Computed values

## Ti$_{2}$CrSi$_{2}$ (P4/mbm)
r2SCAN results
formation energy from the elements: -0.61 eV/atom

## Ta$_{2}$Ni$_{3}$Pt$_{4}$ (C2/m)
r2SCAN results
density of states at the Fermi energy: 0.60 per eV per atom

## Ca$_{2}$PbOsO$_{6}$ (R3)
r2SCAN results
average Bader volume of Ca: 12.0 Å3
average Bader volume of Pb: 21.9 Å3
average Bader volume of Os: 10.5 Å3
average Bader volume of O: 14.6 Å3

## La$_{2}$In$_{2}$Sn (Cmcm)
r2SCAN results
total spin magnetization with SOC: 0.37 μB per formula unit

## Li$_{6}$CdPb (R$\bar{3}$m)
r2SCAN results
density of states at the Fermi level with spin-orbit coupling: 0.31 per eV per atom

## Cu$_{4}$SnSb (F$\bar{4}$3m)
r2SCAN results
calculated band gap E$_{g}$: 0.00 eV

## V2P5 (Pnma)
r2SCAN results
max. atomic-sphere spin moment m$_{s}$: 0.33 μB
energy difference E$_{non}$-AM − E$_{AM}$ between the most stable non-altermagnetic and altermagnetic orders: -1.0 meV per magnetic atom

## CaZrIrO$_{6}$ (P$\bar{3}$1c)
HSE06 results
calculated smallest valence-to-conduction band separation at the same k-point: 2.08 eV